DFT results

According to HSE06 + spin-orbit coupling, holes in monoclinic Cu2ZnSiTeS3 (Cm, no. 8) has a Seebeck coefficient α for a doping density of 1e+18/cm³ at 300 K of 609 uV/K, a Seebeck coefficient α for a doping density of 1e+19/cm³ at 300 K of 412 uV/K, a Seebeck coefficient α for a doping density of 1e+20/cm³ at 300 K of 220 uV/K and a Seebeck coefficient α for a doping density of 1e+21/cm³ at 300 K of 59 uV/K.
At the HSE06 + spin-orbit coupling level, electrons in orthorhombic BaAgScSe2S (Cmcm, no. 63) shows a Seebeck coefficient α for a doping density of 1e+18/cm³ at 300 K of -458 uV/K, a Seebeck coefficient α for a doping density of 1e+19/cm³ at 300 K of -264 uV/K, a Seebeck coefficient α for a doping density of 1e+20/cm³ at 300 K of -104 uV/K and a Seebeck coefficient α for a doping density of 1e+21/cm³ at 300 K of -34 uV/K.
According to HSE06 + spin-orbit coupling, holes in rhombohedral Sc3GaO6 (R-3, no. 148) has a Seebeck coefficient α for a doping density of 1e+18/cm³ at 300 K of 732 uV/K, a Seebeck coefficient α for a doping density of 1e+19/cm³ at 300 K of 534 uV/K, a Seebeck coefficient α for a doping density of 1e+20/cm³ at 300 K of 338 uV/K and a Seebeck coefficient α for a doping density of 1e+21/cm³ at 300 K of 157 uV/K.
At the r2SCAN + spin-orbit coupling level, electrons in tetragonal AgMg2AlS4 (I-42m, no. 121) shows a Seebeck coefficient α for a doping density of 1e+18/cm³ at 300 K of -324 uV/K, a Seebeck coefficient α for a doping density of 1e+19/cm³ at 300 K of -144 uV/K and a Seebeck coefficient α for a doping density of 1e+20/cm³ at 300 K of -39 uV/K.
According to r2SCAN + spin-orbit coupling, holes in rhombohedral CuAsO3 (R-3, no. 148) (remark: The undoped crystal's own electrons and holes change the coefficient by 10 μV/K or more up to 10²¹ per cm³ at 300 K, up to 10²¹ at 600 K and up to 10²¹ at 900 K, and the second set's often at heavier doping and lower temperature too. Those values, of which some even have their sign reversed, hang on the overlap, and on giving electrons and holes the same relaxation time. r2SCAN can close a real gap. HSE06 gives these bands a gap of 0.80 eV; The holes are so heavy that they may hop rather than move in bands, which the calculation assumes) has a Seebeck coefficient α for a doping density of 1e+18/cm³ at 300 K of -46 uV/K, a Seebeck coefficient α for a doping density of 1e+19/cm³ at 300 K of -45 uV/K, a Seebeck coefficient α for a doping density of 1e+20/cm³ at 300 K of -40 uV/K and a Seebeck coefficient α for a doping density of 1e+21/cm³ at 300 K of 25 uV/K.
According to HSE06 + spin-orbit coupling, holes in 6H-perovskite Ba3ZnSb2O9 has a Seebeck coefficient α for a doping density of 1e+18/cm³ at 300 K of 729 uV/K, a Seebeck coefficient α for a doping density of 1e+19/cm³ at 300 K of 531 uV/K, a Seebeck coefficient α for a doping density of 1e+20/cm³ at 300 K of 335 uV/K and a Seebeck coefficient α for a doping density of 1e+21/cm³ at 300 K of 145 uV/K.
According to HSE06 + spin-orbit coupling, electrons in orthorhombic ZnSnAsP (I212121, no. 24) has a Seebeck coefficient α for a doping density of 1e+18/cm³ at 300 K of -179 uV/K, a Seebeck coefficient α for a doping density of 1e+19/cm³ at 300 K of -57 uV/K and a Seebeck coefficient α for a doping density of 1e+20/cm³ at 300 K of -73 uV/K.
According to r2SCAN + spin-orbit coupling, electrons in monoclinic ZnGa2Se2S2 (C2, no. 5) has a Seebeck coefficient α for a doping density of 1e+18/cm³ at 300 K of -295 uV/K, a Seebeck coefficient α for a doping density of 1e+19/cm³ at 300 K of -122 uV/K and a Seebeck coefficient α for a doping density of 1e+20/cm³ at 300 K of -36 uV/K.
At the r2SCAN + spin-orbit coupling level, holes in triclinic CuScW2O8 (P-1, no. 2) (remark: The undoped crystal's own electrons and holes change the coefficient by 10 μV/K or more up to 10¹⁹ per cm³ at 900 K, and the second set's often at heavier doping and lower temperature too. Those values, of which some even have their sign reversed, hang on the gap, and on giving electrons and holes the same relaxation time. r2SCAN usually makes a gap too narrow. HSE06 gives these bands a gap of 2.08 eV) shows a Seebeck coefficient α for a doping density of 1e+18/cm³ at 300 K of 637 uV/K, a Seebeck coefficient α for a doping density of 1e+19/cm³ at 300 K of 440 uV/K, a Seebeck coefficient α for a doping density of 1e+20/cm³ at 300 K of 250 uV/K and a Seebeck coefficient α for a doping density of 1e+21/cm³ at 300 K of 104 uV/K.
According to HSE06 + spin-orbit coupling, electrons in tetragonal CuGaSiSe4 (I-4, no. 82) has a Seebeck coefficient α for a doping density of 1e+18/cm³ at 300 K of -313 uV/K, a Seebeck coefficient α for a doping density of 1e+19/cm³ at 300 K of -138 uV/K, a Seebeck coefficient α for a doping density of 1e+20/cm³ at 300 K of -70 uV/K and a Seebeck coefficient α for a doping density of 1e+21/cm³ at 300 K of -37 uV/K.
At the r2SCAN + spin-orbit coupling level, holes in orthorhombic CsPbBr3 shows a Seebeck coefficient α for a doping density of 1e+18/cm³ at 300 K of 655 uV/K, a Seebeck coefficient α for a doping density of 1e+19/cm³ at 300 K of 458 uV/K, a Seebeck coefficient α for a doping density of 1e+20/cm³ at 300 K of 267 uV/K and a Seebeck coefficient α for a doping density of 1e+21/cm³ at 300 K of 108 uV/K.
At the r2SCAN + spin-orbit coupling level, electrons in Al2SiO (I-42d) (remark: The undoped crystal's own electrons and holes change the coefficient by 10 μV/K or more up to 10²⁰ per cm³ at 300 K, up to 10²⁰ at 600 K and up to 10²⁰ at 900 K, and the second set's often at heavier doping and lower temperature too. Those values, of which some even have their sign reversed, hang on the overlap, and on giving electrons and holes the same relaxation time. r2SCAN can close a real gap. HSE06 gives these bands no gap) shows a Seebeck coefficient α for a doping density of 1e+18/cm³ at 300 K of 18 uV/K, a Seebeck coefficient α for a doping density of 1e+19/cm³ at 300 K of 18 uV/K, a Seebeck coefficient α for a doping density of 1e+20/cm³ at 300 K of 12 uV/K and a Seebeck coefficient α for a doping density of 1e+21/cm³ at 300 K of -15 uV/K.
At the r2SCAN + spin-orbit coupling level, electrons in monoclinic InNbO4 (C2/m, no. 12) shows a Seebeck coefficient α for a doping density of 1e+18/cm³ at 300 K of -722 uV/K, a Seebeck coefficient α for a doping density of 1e+19/cm³ at 300 K of -523 uV/K, a Seebeck coefficient α for a doping density of 1e+20/cm³ at 300 K of -326 uV/K and a Seebeck coefficient α for a doping density of 1e+21/cm³ at 300 K of -137 uV/K.
At the r2SCAN + spin-orbit coupling level, holes in tetragonal Cu2HgSiSe4 (I-42m, no. 121) (remark: The undoped crystal's own electrons and holes change the coefficient by 10 μV/K or more up to 10¹⁸ per cm³ at 300 K, up to 10¹⁹ at 600 K and up to 10²⁰ at 900 K, and the second set's often at heavier doping and lower temperature too. Those values, of which some even have their sign reversed, hang on the gap, and on giving electrons and holes the same relaxation time. r2SCAN usually makes a gap too narrow. HSE06 gives these bands a gap of 0.88 eV) shows a Seebeck coefficient α for a doping density of 1e+18/cm³ at 300 K of 479 uV/K, a Seebeck coefficient α for a doping density of 1e+19/cm³ at 300 K of 352 uV/K, a Seebeck coefficient α for a doping density of 1e+20/cm³ at 300 K of 184 uV/K and a Seebeck coefficient α for a doping density of 1e+21/cm³ at 300 K of 74 uV/K.
At the r2SCAN + spin-orbit coupling level, holes in TlInS2 (R-3m) (remark: The undoped crystal's own electrons and holes change the coefficient by 10 μV/K or more up to 10¹⁸ per cm³ at 900 K, and the second set's often at heavier doping and lower temperature too. Those values hang on the gap, and on giving electrons and holes the same relaxation time. r2SCAN usually makes a gap too narrow. HSE06 gives these bands a gap of 1.21 eV) shows a Seebeck coefficient α for a doping density of 1e+18/cm³ at 300 K of 464 uV/K, a Seebeck coefficient α for a doping density of 1e+19/cm³ at 300 K of 268 uV/K, a Seebeck coefficient α for a doping density of 1e+20/cm³ at 300 K of 96 uV/K and a Seebeck coefficient α for a doping density of 1e+21/cm³ at 300 K of 24 uV/K.
According to HSE06 + spin-orbit coupling, holes in Zr3SiO8 (I-42m) has a Seebeck coefficient α for a doping density of 1e+18/cm³ at 300 K of 713 uV/K, a Seebeck coefficient α for a doping density of 1e+19/cm³ at 300 K of 515 uV/K, a Seebeck coefficient α for a doping density of 1e+20/cm³ at 300 K of 323 uV/K and a Seebeck coefficient α for a doping density of 1e+21/cm³ at 300 K of 164 uV/K.
At the HSE06 + spin-orbit coupling level, holes in tetragonal AgHg2BSe4 (I-4, no. 82) shows a Seebeck coefficient α for a doping density of 1e+18/cm³ at 300 K of 378 uV/K, a Seebeck coefficient α for a doping density of 1e+19/cm³ at 300 K of 218 uV/K, a Seebeck coefficient α for a doping density of 1e+20/cm³ at 300 K of 123 uV/K and a Seebeck coefficient α for a doping density of 1e+21/cm³ at 300 K of 81 uV/K.
At the r2SCAN + spin-orbit coupling level, electrons in orthorhombic Bi(HSeO3)(SeO3) (Cmc21, no. 36) shows a Seebeck coefficient α for a doping density of 1e+18/cm³ at 300 K of -539 uV/K, a Seebeck coefficient α for a doping density of 1e+19/cm³ at 300 K of -342 uV/K, a Seebeck coefficient α for a doping density of 1e+20/cm³ at 300 K of -161 uV/K and a Seebeck coefficient α for a doping density of 1e+21/cm³ at 300 K of -45 uV/K.
At the r2SCAN + spin-orbit coupling level, electrons in triclinic BiZrO4 (P-1, no. 2) shows a Seebeck coefficient α for a doping density of 1e+18/cm³ at 300 K of -511 uV/K, a Seebeck coefficient α for a doping density of 1e+19/cm³ at 300 K of -315 uV/K, a Seebeck coefficient α for a doping density of 1e+20/cm³ at 300 K of -137 uV/K and a Seebeck coefficient α for a doping density of 1e+21/cm³ at 300 K of -33 uV/K.
According to HSE06 + spin-orbit coupling, holes in NbBO4 (I41/amd) has a Seebeck coefficient α for a doping density of 1e+18/cm³ at 300 K of 631 uV/K, a Seebeck coefficient α for a doping density of 1e+19/cm³ at 300 K of 433 uV/K, a Seebeck coefficient α for a doping density of 1e+20/cm³ at 300 K of 238 uV/K and a Seebeck coefficient α for a doping density of 1e+21/cm³ at 300 K of 75 uV/K.
According to HSE06 + spin-orbit coupling, holes in trigonal MgZnSe2 (P3m1, no. 156) has a Seebeck coefficient α for a doping density of 1e+18/cm³ at 300 K of 503 uV/K, a Seebeck coefficient α for a doping density of 1e+19/cm³ at 300 K of 312 uV/K, a Seebeck coefficient α for a doping density of 1e+20/cm³ at 300 K of 156 uV/K and a Seebeck coefficient α for a doping density of 1e+21/cm³ at 300 K of 45 uV/K.
According to r2SCAN + spin-orbit coupling, holes in MgTi4(PO4)6 (R-3) has a Seebeck coefficient α for a doping density of 1e+18/cm³ at 300 K of 621 uV/K, a Seebeck coefficient α for a doping density of 1e+19/cm³ at 300 K of 423 uV/K, a Seebeck coefficient α for a doping density of 1e+20/cm³ at 300 K of 228 uV/K and a Seebeck coefficient α for a doping density of 1e+21/cm³ at 300 K of 52 uV/K.
According to HSE06 + spin-orbit coupling, electrons in monoclinic CaAl2TiO6 (C2/c, no. 15) (remark: The electrons are so heavy that they may hop rather than move in bands, which the calculation assumes) has a Seebeck coefficient α for a doping density of 1e+18/cm³ at 300 K of -763 uV/K, a Seebeck coefficient α for a doping density of 1e+19/cm³ at 300 K of -564 uV/K, a Seebeck coefficient α for a doping density of 1e+20/cm³ at 300 K of -368 uV/K and a Seebeck coefficient α for a doping density of 1e+21/cm³ at 300 K of -183 uV/K.
At the HSE06 + spin-orbit coupling level, holes in tetradymite-type Sb2Te2Se shows a Seebeck coefficient α for a doping density of 1e+18/cm³ at 300 K of 146 uV/K, a Seebeck coefficient α for a doping density of 1e+19/cm³ at 300 K of 90 uV/K and a Seebeck coefficient α for a doping density of 1e+20/cm³ at 300 K of 111 uV/K.